Within r2SCAN+rVV10, harmonic, Y5AuTe4 in I4/m (element: Au) is found to have a lowest Γ-point optical phonon frequency (r2SCAN, negative if imaginary) of 61 cm-1, a highest optical phonon frequency at the Gamma point calculated with r2SCAN without LO/TO splitting of 174 cm-1, a lowest r2SCAN vibrational frequency among modes that double the unit cell (negative for an imaginary mode) of 38 cm-1, a frequency of the most unstable phonon mode from r2SCAN (negative, or 0 if all modes are stable) of 0 cm-1, an ω_max (r2SCAN) of 176 cm-1 and a first moment of the normalized r2SCAN phonon density of states of 117 cm-1.

chalcopyrite AgAlSe₂ was studied in r2SCAN, harmonic, where its lowest Γ-point optical phonon frequency (r2SCAN, negative if imaginary) equals 28 cm-1, its highest optical phonon frequency at the Gamma point calculated with r2SCAN without LO/TO splitting equals 360 cm-1, its lowest r2SCAN vibrational frequency among modes that double the unit cell (negative for an imaginary mode) equals 27 cm-1, its frequency of the most unstable phonon mode from r2SCAN (negative, or 0 if all modes are stable) equals 0 cm-1, its ω_max (r2SCAN) equals 389 cm-1 and its first moment of the normalized r2SCAN phonon density of states equals 170 cm-1.

Al₂GeSe in I4̄2d, No. 122 was studied in r2SCAN, harmonic, where its lowest Γ-point optical phonon frequency (r2SCAN, negative if imaginary) equals 94 cm-1, its highest optical phonon frequency at the Gamma point calculated with r2SCAN without LO/TO splitting equals 395 cm-1, its lowest r2SCAN vibrational frequency among modes that double the unit cell (negative for an imaginary mode) equals 69 cm-1, its frequency of the most unstable phonon mode from r2SCAN (negative, or 0 if all modes are stable) equals 0 cm-1, its ω_max (r2SCAN) equals 414 cm-1 and its first moment of the normalized r2SCAN phonon density of states equals 218 cm-1.

Y₄Ga₂O (yttrium gallium oxide) in I4/mmm, No. 139 was studied in r2SCAN, harmonic, where its lowest Γ-point optical phonon frequency (r2SCAN, negative if imaginary) equals 78 cm-1, its highest optical phonon frequency at the Gamma point calculated with r2SCAN without LO/TO splitting equals 468 cm-1, its lowest r2SCAN vibrational frequency among modes that double the unit cell (negative for an imaginary mode) equals -22 cm-1, its frequency of the most unstable phonon mode from r2SCAN (negative, or 0 if all modes are stable) equals -22 cm-1 and its ω_max (r2SCAN) equals 509 cm-1.

Within r2SCAN, harmonic, intermetallic ScPtAl in P6̄2m, No. 189 is found to have a lowest Γ-point optical phonon frequency (r2SCAN, negative if imaginary) of 88 cm-1, a highest optical phonon frequency at the Gamma point calculated with r2SCAN without LO/TO splitting of 317 cm-1, a lowest r2SCAN vibrational frequency among modes that double the unit cell (negative for an imaginary mode) of 43 cm-1, a frequency of the most unstable phonon mode from r2SCAN (negative, or 0 if all modes are stable) of 0 cm-1, an ω_max (r2SCAN) of 317 cm-1 and a first moment of the normalized r2SCAN phonon density of states of 180 cm-1.

Within r2SCAN, harmonic, CaZrV2O8 in I-4m2 is found to have a lowest Γ-point optical phonon frequency (r2SCAN, negative if imaginary) of 88 cm-1, a highest optical phonon frequency at the Gamma point calculated with r2SCAN without LO/TO splitting of 921 cm-1, a lowest r2SCAN vibrational frequency among modes that double the unit cell (negative for an imaginary mode) of 67 cm-1, a frequency of the most unstable phonon mode from r2SCAN (negative, or 0 if all modes are stable) of 0 cm-1, an ω_max (r2SCAN) of 982 cm-1 and a first moment of the normalized r2SCAN phonon density of states of 398 cm-1.

Na₅VO₅ (sodium vanadium oxide) in Pbcm, No. 57 was studied in r2SCAN, harmonic, where its lowest Γ-point optical phonon frequency (r2SCAN, negative if imaginary) equals 47 cm-1, its highest optical phonon frequency at the Gamma point calculated with r2SCAN without LO/TO splitting equals 897 cm-1, its lowest r2SCAN vibrational frequency among modes that double the unit cell (negative for an imaginary mode) equals 28 cm-1, its frequency of the most unstable phonon mode from r2SCAN (negative, or 0 if all modes are stable) equals 0 cm-1, its ω_max (r2SCAN) equals 898 cm-1 and its first moment of the normalized r2SCAN phonon density of states equals 306 cm-1.

Ba₅Nb₂O₁₁ in C2/c, No. 15 was studied in r2SCAN, harmonic, where its lowest Γ-point optical phonon frequency (r2SCAN, negative if imaginary) equals -17 cm-1, its highest optical phonon frequency at the Gamma point calculated with r2SCAN without LO/TO splitting equals 856 cm-1, its lowest r2SCAN vibrational frequency among modes that double the unit cell (negative for an imaginary mode) equals -11 cm-1, its frequency of the most unstable phonon mode from r2SCAN (negative, or 0 if all modes are stable) equals -17 cm-1 and its ω_max (r2SCAN) equals 856 cm-1.

Within r2SCAN, harmonic, Rb₃AlO₃ (rubidium aluminum oxide) in C2/m, No. 12 is found to have a lowest Γ-point optical phonon frequency (r2SCAN, negative if imaginary) of 45 cm-1, a highest optical phonon frequency at the Gamma point calculated with r2SCAN without LO/TO splitting of 743 cm-1, a lowest r2SCAN vibrational frequency among modes that double the unit cell (negative for an imaginary mode) of -9 cm-1 and an ω_max (r2SCAN) of 784 cm-1.

BiSc₃Te₂ (bismuth scandium telluride) in Cmcm, No. 63 was studied in r2SCAN+rVV10, harmonic, where its lowest Γ-point optical phonon frequency (r2SCAN, negative if imaginary) equals 77 cm-1, its highest optical phonon frequency at the Gamma point calculated with r2SCAN without LO/TO splitting equals 235 cm-1, its lowest r2SCAN vibrational frequency among modes that double the unit cell (negative for an imaginary mode) equals 52 cm-1, its frequency of the most unstable phonon mode from r2SCAN (negative, or 0 if all modes are stable) equals 0 cm-1, its ω_max (r2SCAN) equals 238 cm-1 and its first moment of the normalized r2SCAN phonon density of states equals 142 cm-1.

TlCuTiS₃ (thallium copper titanium sulfide) in Cmc2₁, No. 36 was studied in r2SCAN+rVV10, harmonic, where its lowest Γ-point optical phonon frequency (r2SCAN, negative if imaginary) equals 31 cm-1, its highest optical phonon frequency at the Gamma point calculated with r2SCAN without LO/TO splitting equals 400 cm-1, its lowest r2SCAN vibrational frequency among modes that double the unit cell (negative for an imaginary mode) equals 20 cm-1, its frequency of the most unstable phonon mode from r2SCAN (negative, or 0 if all modes are stable) equals 0 cm-1, its ω_max (r2SCAN) equals 407 cm-1 and its first moment of the normalized r2SCAN phonon density of states equals 188 cm-1.

Within r2SCAN, harmonic, intermetallic Zr₂Be₂Tl in Cmmm, No. 65 is found to have a lowest Γ-point optical phonon frequency (r2SCAN, negative if imaginary) of 95 cm-1, a highest optical phonon frequency at the Gamma point calculated with r2SCAN without LO/TO splitting of 650 cm-1, a lowest r2SCAN vibrational frequency among modes that double the unit cell (negative for an imaginary mode) of 61 cm-1, a frequency of the most unstable phonon mode from r2SCAN (negative, or 0 if all modes are stable) of 0 cm-1, an ω_max (r2SCAN) of 658 cm-1 and a first moment of the normalized r2SCAN phonon density of states of 275 cm-1.

AlB₂BiO₆ in C2, No. 5 was studied in r2SCAN, harmonic, where its lowest Γ-point optical phonon frequency (r2SCAN, negative if imaginary) equals 113 cm-1, its highest optical phonon frequency at the Gamma point calculated with r2SCAN without LO/TO splitting equals 1449 cm-1, its lowest r2SCAN vibrational frequency among modes that double the unit cell (negative for an imaginary mode) equals 22 cm-1, its frequency of the most unstable phonon mode from r2SCAN (negative, or 0 if all modes are stable) equals 0 cm-1, its ω_max (r2SCAN) equals 1492 cm-1 and its first moment of the normalized r2SCAN phonon density of states equals 541 cm-1.

Within r2SCAN, harmonic, intermetallic SrCa₂Zn₂ in Cmmm, No. 65 is found to have a lowest Γ-point optical phonon frequency (r2SCAN, negative if imaginary) of 69 cm-1, a highest optical phonon frequency at the Gamma point calculated with r2SCAN without LO/TO splitting of 171 cm-1, a lowest r2SCAN vibrational frequency among modes that double the unit cell (negative for an imaginary mode) of 41 cm-1, a frequency of the most unstable phonon mode from r2SCAN (negative, or 0 if all modes are stable) of 0 cm-1, an ω_max (r2SCAN) of 173 cm-1 and a first moment of the normalized r2SCAN phonon density of states of 110 cm-1.

Within r2SCAN, harmonic, ScNi2Ge in Fm-3m is found to have a lowest Γ-point optical phonon frequency (r2SCAN, negative if imaginary) of 87 cm-1, a highest optical phonon frequency at the Gamma point calculated with r2SCAN without LO/TO splitting of 274 cm-1, a lowest r2SCAN vibrational frequency among modes that double the unit cell (negative for an imaginary mode) of 61 cm-1, a frequency of the most unstable phonon mode from r2SCAN (negative, or 0 if all modes are stable) of 0 cm-1, an ω_max (r2SCAN) of 283 cm-1 and a first moment of the normalized r2SCAN phonon density of states of 162 cm-1.

Within r2SCAN, harmonic, perovskite AlCTi₃ is found to have a lowest Γ-point optical phonon frequency (r2SCAN, negative if imaginary) of 222 cm-1, a highest optical phonon frequency at the Gamma point calculated with r2SCAN without LO/TO splitting of 693 cm-1, a lowest r2SCAN vibrational frequency among modes that double the unit cell (negative for an imaginary mode) of -35 cm-1, a frequency of the most unstable phonon mode from r2SCAN (negative, or 0 if all modes are stable) of -35 cm-1 and an ω_max (r2SCAN) of 693 cm-1.